DFT results

NaCl-type CeS was studied in WC, where its Fermi-surface average of v_F equals 1.458 10⁵ m/s.
Within rVV10, ordered Al0.5Ga0.5 [P4/mmm, No. 123] (under 6 GPa) is found to have a Fermi-surface average of v_F of 14.91 10⁵ m/s.
Within PBE, MnCoAlSi [F-43m] is found to have a Fermi-surface average of v_F of 3.094 10⁵ m/s, a G_VRH of 113.4 GPa, a Young's modulus (Voigt–Reuss–Hill average) of 287.7 GPa, an elastic stiffness coefficient c11 of 343.3 GPa, an elastic stiffness coefficient c12 of 138.7 GPa and an elastic stiffness coefficient c44 of 121.5 GPa.
Within PBE, ordered Si0.5Sn0.5 [Pm-3m, No. 221] is found to have a Fermi-surface average of v_F of 13.19 10⁵ m/s and an E − E(Cm) of 354.6 meV/atom.